Simulation summary

crystal	symmetry	experiment	theory	remark	magnetic moment [Bohr magnetons per atom]
CsPSe2	#12	-	HSE06	-	0.00
hafnium nickel germanide Hf2Ni3Ge4	#64	-	r2SCAN	-	0.00
Sn6SiO8	#216	-	r²SCAN+rVV10	-	0.00
lithium tellurate	#65	-	r2SCAN	-	0.00
AgBiSbAs5P8	Pnma	-	r2SCAN	-	0.00
LiHg2TaF8	P-1	-	HSE06	-	0.00
potassium beryllium zinc antimonide K3BeZn2Sb3	#189	-	r2SCAN	-	0.00
palladium gallium oxide PdGaO2	#194	-	r2SCAN	-	0.00
SbS2	#12	-	r²SCAN+rVV10	-	0.00
Zr6IrPb2	P-62m	-	r2SCAN	-	0.00
Sn3IrPO4	R3	-	PBE	-	0.00
thallium chromium sulfide TlCrS2	#166	TlCrS2 (phase not stated): saturation moment per atom 0.497 μB (powder, 3 K)	r²SCAN+rVV10	the magnetic order is undecided	0.75
Na2LiBP2	#14	-	r²SCAN+rVV10	-	0.00
Na-Mg-In compound NaMg3In2	#123	-	r2SCAN	-	0.00
antimony triiodide	#194	-	r²SCAN+D4	-	0.00
barium calcium carbonate	#155	-	r2SCAN	-	0.00